## fluorinated bixbyite Y2O3(111), with 3.1 F per nm², reaction YCl2* + F* + HCl(g) → YCl3* + HF(g) at a top Y atom (originally bonded to 3 O and 3 F), 1.94 nm² cell
ωB97M-V//r2SCAN+rVV10 results
remark: not checked against measurements; a state may be metastable
reaction energy of ligand uptake: 0.09 eV

## ZnF2(110), reaction Zn* + F* + HNMe2(g) → Zn(NMe2)* + HF(g) at a top Zn atom (originally bonded to 5 F), 1.65 nm² cell
RPBE//r2SCAN+rVV10 results
remark: not checked against measurements
reaction energy of ligand uptake: 1.79 eV

## (100) ScF3 at the fivefold site, reaction Sc* + F* + SiI4(g) → ScI* + SiFI3(g) at a top Sc atom (originally bonded to 5 F), 1.62 nm^2 surface supercell
r2SCAN+rVV10 results
remark: not checked against measurements
reaction energy of ligand uptake: -0.57 eV

## unfunctionalized hexagonal La2O3(0001), reaction La(hfac)* + Hhfac(g) → La(hfac)2* + H* (on O) at a top La atom (originally bonded to 6 O), 1.20 nm^2 surface supercell
HSE06-D3(BJ)//r2SCAN+rVV10 results
remark: not checked against measurements
reaction energy of ligand uptake: -2.88 eV

## NiCl2 (10-14) surface, reaction Ni(hfac)* + Cl* + Hhfac(g) → Ni(hfac)2* + HCl(g) at a top Ni atom (originally bonded to 5 Cl), 1.44 nm^2 surface supercell
rev-vdW-DF2//r2SCAN+rVV10 results
remark: not checked against measurements; crowded by its periodic images
reaction energy of ligand uptake: 0.34 eV

## α-AlF3 (01-12) surface with one additional AlF3 unit on it, reaction Al(acac)2* + F* + Hacac(g) → Al(acac)3* + HF(g) at the added Al atom (originally bonded to 5 F), 1.92 nm^2 surface supercell
RPBE//r2SCAN+rVV10 results
remark: not checked against measurements; a state may be metastable; crowded by its periodic images
reaction energy of ligand uptake: 1.72 eV

## β-ZrF4(-111), reaction Zr(acac)3* + F* + Hacac(g) → Zr(acac)4* + HF(g) at a top Zr atom (originally bonded to 6 F), 1.80 nm² cell
RPBE//r2SCAN+rVV10 results
remark: not checked against measurements; a state may be metastable
reaction energy of ligand uptake: 2.27 eV

## chlorinated m-HfO2(-111) with 9.2 Cl/nm², reaction Hf(CH3CN)* + CH3CN(g) → Hf(CH3CN)2* at a top Hf atom (originally bonded to 4 O and 3 Cl), 1.31 nm^2 surface supercell
HSE06-D3(BJ)//r2SCAN+rVV10 results
remark: not checked against measurements; a state may be metastable; includes the strain of a crowded layer; may include a rearrangement of the surface
reaction energy of ligand uptake: -0.53 eV

## bare m-ZrO2(-111) surface, reaction Zr(OCH3)2* + CH3OH(g) → Zr(OCH3)3* + H* (on O) at a top Zr atom (originally bonded to 6 O), 1.33 nm^2 surface supercell
HSE06-D3(BJ)//r2SCAN+rVV10 results
remark: not checked against measurements; a state may be metastable
reaction energy of ligand uptake: -1.08 eV

## Co(0001) with an adatom, reaction CoCl2* + PMe3(g) → CoCl2(PMe3)* at the added Co atom (originally bonded to 3 Co), 1.31 nm² cell
RPBE//r2SCAN+rVV10 results
remark: not checked against measurements; a state may be metastable
reaction energy of ligand uptake: -0.91 eV

## CoCl2 (10-14) surface, reaction Co(OCH3)* + Cl* + CH3OH(g) → Co(OCH3)2* + HCl(g) at a top Co atom (originally bonded to 5 Cl), 1.49 nm^2 surface supercell
rev-vdW-DF2//r2SCAN+rVV10 results
remark: not checked against measurements
reaction energy of ligand uptake: 0.29 eV

## F-terminated α-Al2O3(0001) (15.3 F/nm²), reaction AlBr2* + F* + HBr(g) → AlBr3* + HF(g) at a top Al atom (originally bonded to 3 O and 3 F), 1.37 nm^2 surface supercell
rev-vdW-DF2//r2SCAN+rVV10 results
remark: not checked against measurements; a state may be metastable
reaction energy of ligand uptake: 0.82 eV

## β-ZrF4(100), reaction ZrCl3* + F* + HCl(g) → ZrCl4* + HF(g) at a top Zr atom (originally bonded to 6 F), 1.54 nm² cell
HSE06-D3(BJ)//r2SCAN+rVV10 results
remark: not checked against measurements; a state may be metastable
reaction energy of ligand uptake: 0.68 eV

## HfF4 in the amorphous phase, reaction HfCl* + F* + HCl(g) → HfCl2* + HF(g) at a top Hf atom (originally bonded to 6 F), 1.39 nm^2 surface supercell
HSE06-D3(BJ)//r2SCAN+rVV10 results
remark: not checked against measurements; one site of one small amorphous model
reaction energy of ligand uptake: 0.15 eV

## fluorinated monoclinic ZrO2(-111) surface at a F coverage of 18.0 nm⁻², reaction Zr* + F* + SiH4(g) → ZrH* + SiH3F(g) at a top Zr atom (originally bonded to already come out onto the surface, 6.4 Å from its site, and has 6 F), rebuilt surface structure, A_cell = 1.33 nm²
rev-vdW-DF2//r2SCAN+rVV10 results
remark: not checked against measurements; includes a rearrangement of the surface; the surface has many rebuilt forms, and lower ones may exist; the surface is metastable, as it has a lower form
reaction energy of ligand uptake: 1.20 eV

## YF3 (010) surface, reaction Y* + F* + Si(CH3)3(OCH3)(g) → Y(OCH3)* + SiF(CH3)3(g) at a top Y atom (originally bonded to 8 F), 1.66 nm^2 surface supercell
HSE06-D3(BJ)//r2SCAN+rVV10 results
remark: not checked against measurements
reaction energy of ligand uptake: -0.04 eV

## AlOF in the amorphous phase, reaction AlI2* + F* + SiI4(g) → AlI3* + SiFI3(g) at a top Al atom (originally bonded to 4 F and 2 O), rebuilt surface structure, A_cell = 1.39 nm²
rev-vdW-DF2//r2SCAN+rVV10 results
remark: not checked against measurements; a state may be metastable; one site of one small amorphous model
reaction energy of ligand uptake: 1.01 eV

## hexacoordinate site on the (01-12) face of GaF3, reaction GaCl2* + F* + HCl(g) → GaCl3* + HF(g) at a top Ga atom (originally bonded to 6 F), 2.01 nm^2 surface supercell
r2SCAN+rVV10 results
remark: not checked against measurements; a state may be metastable
reaction energy of ligand uptake: 0.62 eV

## clean (100) surface of MgO, reaction Mg* + CH3COOH(g) → Mg(CH3COO)* + H* (on O) at a top Mg atom (originally bonded to 5 O), 1.41 nm^2 surface supercell
rev-vdW-DF2//r2SCAN+rVV10 results
remark: not checked against measurements
reaction energy of ligand uptake: -1.35 eV

## fluorinated (10-10)-oriented wurtzite ZnO, fluorine areal density 11.9×10¹⁴ cm⁻², reaction Zn(PEt3)* + PEt3(g) → Zn(PEt3)2* at a top Zn atom (originally bonded to 4 F and 1 O), 1.34 nm^2 surface supercell
HSE06-D3(BJ)//r2SCAN+rVV10 results
remark: not checked against measurements; a state may be metastable; crowded by its periodic images; the surface is metastable, as it has a lower form
reaction energy of ligand uptake: -1.63 eV

## In2O3 (bixbyite), (111) surface, no adsorbates, reaction In(HCOO)* + HCOOH(g) → In(HCOO)2* + H* (on O) at a top In atom (originally bonded to 5 O), 1.78 nm^2 surface supercell
RPBE//r2SCAN+rVV10 results
remark: not checked against measurements; a state may be metastable
reaction energy of ligand uptake: -0.37 eV

## fluorinated beta-Ga2O3(010), 11.6 F/nm², reaction Ga* + F* + Htfac(g) → Ga(tfac)* + HF(g) (tfac = trifluoroacetylacetonate) at a top Ga atom (originally bonded to 3 F and 2 O), 1.37 nm^2 surface supercell
ωB97M-V//r2SCAN+rVV10 results
remark: not checked against measurements; a state may be metastable; the surface is metastable, as it has a lower form
reaction energy of ligand uptake: -0.93 eV

## clean (111) surface of CuO, reaction Cu* + Hhfac(g) → Cu(hfac)* + H* (on O) at a top Cu atom (originally bonded to 3 O), 1.39 nm^2 surface supercell
r2SCAN+rVV10 results
remark: not checked against measurements; r2SCAN+rVV10 distorts this crystal's cell
reaction energy of ligand uptake: -2.42 eV

## MgF2(110), reaction Mg* + F* + HCOOH(g) → Mg(HCOO)* + HF(g) at a top Mg atom (originally bonded to 5 F), 1.58 nm² cell
ωB97M-V//r2SCAN+rVV10 results
remark: not checked against measurements
reaction energy of ligand uptake: -0.42 eV

## CaF2 (111) surface, reaction Ca(CH3)* + F* + Al(CH3)3(g) → Ca(CH3)2* + AlF(CH3)2(g) at a top Ca atom (originally bonded to 7 F), 1.52 nm^2 surface supercell
HSE06-D3(BJ)//r2SCAN+rVV10 results
remark: not checked against measurements
reaction energy of ligand uptake: 1.03 eV